Simulation summary

Within r²SCAN with semicore states, a Ga atom (bonded to 4 O at 1.82 to 1.85 Å) in low-density a-InGaZnO₄ (ρ = 4.75 g/cm³) (non-defective cell, melt-quench realization 6) (remark: such values missed their lab check; a learned potential made the glass) is found to have a ⁷¹Ga quadrupolar coupling constant C_Q of 11.4 MHz.